Simulation summary

- Pt2S5SeZr (P3m1, #156): rVV10 (remark: without LO-TO splitting) maximum zone-center phonon frequency (no LO-TO splitting) 319 cm-1
- HfZrN2O (I4mm): optB88-vdW+U (remark: doubtful) hole effective mass (harmonic mean over directions) 0.603 m_0
- ZnS (P3m1), +2% biaxial strain in the (11-20) plane: HSEsol calculated energy gap 3.02 eV; vs observed: unstrained ZnS (phase not stated): band gap 3.54 eV (bulk)
- Ba2TaSnO6 (P4/mmm): r2SCAN+SOC volume 14.5 Å³ per atom
- wurtzite aluminum nitride, shear strain of +2.25% between the [0001] and [1-100] directions: r2SCANh calculated energy gap 5.69 eV; vs observed: unstrained AlN (adamantine, P63mc): band gap 6.2 eV (300 K)
- PPtSr (P6_3/mmc, #194): r2SCAN volume 22.0 Å³ per atom
- PdSe2Sn (R-3m, #166): PBEsol B0 84 GPa
- Ca4La3YZn4 (Cm, #8): LDA (remark: doubtful: it includes the strain energy of another functional's geometry) formation energy referenced to the I4mm phases of CaLaZn and CaYZn 5.609 meV atom⁻¹